First-principles data

According to DFT (PBEsol), the (010) surface of Nb2AsP [Imm2] (5.1 Å film) has an average nearest-neighbor distance of 2.496 Å, a slab thickness d between the centres of the outermost atoms of 3.396 Å and a shortest interatomic distance d_min of 2.445 Å.

At the PBE+D3(BJ) level, a two-dimensional structure of TiMoS4 [Pm, monoclinic] (1 monolayer) shows an average nearest-neighbor distance of 2.404 Å, a vertical distance between the top and bottom atoms of 3.089 Å, a cell parameter a of 3.199 Å and a cell length b of 5.639 Å.

According to DFT (PBEsol), a (0001)-oriented slab of Co (roughly 8 Å in thickness, outermost Co sites occupied by Ir) has an average nearest-neighbor distance of 2.435 Å, a vertical distance between the top and bottom atoms of 6.258 Å and a distance from a substituted site to the nearest host atom in the film of 2.574 Å.

At the DFT (r2SCAN) level, a (101)-oriented surface of Th3Si2 [P4/mbm, tetragonal] (d_slab = 3.6 Å) shows an average nearest-neighbor distance of 2.775 Å, a slab thickness d between the centres of the outermost atoms of 2.934 Å and a shortest interatomic distance d_min of 2.503 Å.